At the ωB97X-D3(BJ) level, the gas-phase ligand exchange TaH3(CH3O)2 + SiH4 → TaH4(CH3O) + SiH3OCH3 shows a length of the first reactant's tantalum–oxygen bond undergoing reaction of 1.86 Å, a Ta–O Mayer bond order in the first reactant (reacting bond) of 1.14, a q_Hirshfeld(Ta) in the first reactant of 0.59 e, a r(Si-H) for the reacting bond of reactant 2 of 1.48 Å, a Si–H Mayer bond order in the second reactant (reacting bond) of 0.96 and a net atomic charge of Si in the second reactant from Hirshfeld analysis of 0.29 e.